First-principles data

formula & system & functional & remark & energy of the pre-reaction complex relative to the gas-phase molecule and the bare glass [eV] \\
\hline
a-LaAlO$_{3}$ & reaction La-O + NH3 → La-NH2 + H-O of one molecule with one La-O bond, at one 2.45 Å bond picked as typical, with the attacked La bonded to 6 O, and the leaving O to 1 Al and 3 La at angles of 99°, 112° and 121° to the bond & r²SCAN on r²SCAN+rVV10 geometries & not checked against measurements; a learned potential made the glass; other bonds change too; the search is unsure in glasses with a metal & 2.05 \\
amorphous silicon oxycarbide with 9% C and no H (modelled as Si42C10O64) & reaction Si-O + HCl → Si-Cl + H-O of one molecule with one Si-O bond, at one 1.63 Å bond picked as typical, with the attacked Si bonded to 4 O, and the leaving O to 2 Si at an angle of 134° to the bond & PBE0-D3(BJ) on r²SCAN+rVV10 geometries & not checked against measurements; the glass is a bond-switching model & 0.94 \\
hydrogenated amorphous silicon carbide (SiC:H) with 42% H (modelled as Si40C44H60) & reaction Si-C + H2O → Si-OH + H-C of one molecule with one Si-C bond, at one 1.86 Å bond picked as typical, with the attacked Si bonded to 1 H and 3 C, and the leaving C to 4 Si at angles of 95°, 104° and 109° to the bond & r²SCAN on r²SCAN+rVV10 geometries & not checked against measurements; the glass is a bond-switching model & -0.07 \\
H-containing amorphous SiBCN (8 at.% H, simulated as Si$_{28}$B$_{24}$N$_{54}$C$_{8}$H$_{10}$) & reaction Si-N + H2 → Si-H + H-N of one molecule with one Si-N bond, at one 1.97 Å bond picked for a low transition state, with the attacked Si bonded to 4 N, and the leaving N to 1 B and 3 Si at angles of 82°, 106° and 126° to the bond & r²SCAN on r²SCAN+rVV10 geometries & not checked against measurements; the glass is a bond-switching model; this glass's gap and easiest reactions may be those of defects & -0.01 \\